Computed values

According to PET-OMat-S+D3(BJ) (machine-learned potential), the (010) surface of Al4PAs3 (Cm) (6.0 Å film) has a specific surface energy of 0.95 J/m^2.